Computed values

When a free-standing (010) film of 5 cation layers cut from monoclinic (P21/c) ZrO2 (bare) is calculated with one-shot HSE06 on r²SCAN+rVV10 orbitals and geometries (remark: this method missed its lab check; the k-mesh can miss a band edge), the ionization energy from the bulk VBM averaged over both surfaces is 8.79 eV.
When the reaction AsH3(g) + Cl* → AsH2* + HCl(g) (exchange with a surface group; the two bonds swap partners) at a surface Ge atom on Cl-covered Ge(110) (1.36 nm² cell) is calculated with ωB97M-V//r²SCAN+rVV10 (remark: not checked against measurements; includes the strain of a crowded layer), the activation barrier from the adsorbed state is 2.31 eV, the E_TS relative to separated reactants is 2.09 eV, the ΔE‡_rev (adsorbed products) is 2.50 eV and the effective energy barrier including the desorption step (largest climb from any state to any later state) is 2.31 eV.